Computed values

* BST 50/50 [I4mm]: r2SCAN meta-GGA (remark: has imaginary modes) largest imaginary phonon frequency -92 cm⁻¹, phonon cutoff frequency 804 cm⁻¹
* ScFe2F9 [P-3m1]: r²SCAN+U (remark: has imaginary modes) largest imaginary phonon frequency -40 cm⁻¹, phonon cutoff frequency 687 cm⁻¹, ω_LO,max at Γ 687 cm⁻¹
* MgZnRhO4 [Imma]: r2SCAN meta-GGA (remark: has imaginary modes) largest imaginary phonon frequency -312 cm⁻¹
* IrCu3Cs2F12 [R-3m]: r2SCAN meta-GGA (remark: has imaginary modes) largest imaginary phonon frequency -26 cm⁻¹, phonon cutoff frequency 607 cm⁻¹, ω_LO,max at Γ 603 cm⁻¹
* Mn2CaP2 [I4/mmm]: r2SCAN meta-GGA (remark: has imaginary modes) largest imaginary phonon frequency -14 cm⁻¹
* tungstic oxide [R-3c]: r2SCAN meta-GGA (remark: has imaginary modes) largest imaginary phonon frequency -287 cm⁻¹, phonon cutoff frequency 1063 cm⁻¹
* ZnMgCuF6 [P4_2nm]: r2SCAN meta-GGA (remark: has imaginary modes) largest imaginary phonon frequency -20 cm⁻¹, phonon cutoff frequency 578 cm⁻¹, ω_LO,max at Γ 574 cm⁻¹
* FeAsO [P2_1/c]: r2SCAN meta-GGA (remark: has imaginary modes) largest imaginary phonon frequency -12 cm⁻¹
* V2ZrSrO8 [C2/m]: r2SCAN meta-GGA (remark: has imaginary modes) largest imaginary phonon frequency -33 cm⁻¹, phonon cutoff frequency 999 cm⁻¹, ω_LO,max at Γ 995 cm⁻¹
* NbLa3O7 [Cmcm]: r2SCAN meta-GGA (remark: has imaginary modes) largest imaginary phonon frequency -61 cm⁻¹, phonon cutoff frequency 809 cm⁻¹
* RhCuS2 [R-3m]: r2SCAN meta-GGA (remark: has imaginary modes) largest imaginary phonon frequency -32 cm⁻¹, phonon cutoff frequency 456 cm⁻¹
* ZrHfBa2S6 [Fm-3m]: r²SCAN+rVV10 (remark: has imaginary modes) largest imaginary phonon frequency -97 cm⁻¹, phonon cutoff frequency 471 cm⁻¹
* antiperovskite AlLa3C: r2SCAN meta-GGA (remark: has imaginary modes) largest imaginary phonon frequency -249 cm⁻¹, phonon cutoff frequency 394 cm⁻¹
* AcCoRuO6 [P312]: r²SCAN+U (remark: has imaginary modes) largest imaginary phonon frequency -24 cm⁻¹
* CuSrTeO5 [C2/c]: r2SCAN meta-GGA (remark: has imaginary modes) largest imaginary phonon frequency -36 cm⁻¹, phonon cutoff frequency 772 cm⁻¹
* In2Sr3O5F2 [I4/mmm]: r2SCAN meta-GGA (remark: has imaginary modes) largest imaginary phonon frequency -142 cm⁻¹, phonon cutoff frequency 745 cm⁻¹, ω_LO,max at Γ 732 cm⁻¹
* Hf6Rh7Ga16 [Fm-3m]: r2SCAN meta-GGA (remark: has imaginary modes) largest imaginary phonon frequency -40 cm⁻¹, phonon cutoff frequency 264 cm⁻¹